Simulation summary

Formula	Symmetry	Functional	Bulk modulus [GPa]
KCr2O4	P21/m	r2SCAN+U	89